r2SCAN gives hexagonal Al2Ag3Sr [P6/mmm, hexagonal] (-3% uniaxial strain along [0001]) a mean atomic volume of 21 A^3/atom. r2SCAN+rVV10 gives Pb3STeSe [C2/m] (+2.4% biaxial strain in the (100) plane) (remark: doubtful) a mh* (harmonic average over directions) of 0.145 mₑ. MS-B86bl predicts that tetragonal PbPd7P2 [I4/mmm, tetragonal] (+2.4% biaxial strain in the (001) plane) (remark: doubtful) has a D(E) averaged from about 0.2 eV below to about 0.2 eV above EF of 0.494 states/eV per atom. PBEsol predicts that Sr2CuO2I [R-3m] (-2.4% biaxial strain in the (0001) plane, other dimensions held) has an E_strain of 11.81 meV per atom and a half-trace of the in-plane stress tensor (compression negative) of -3.322 GPa.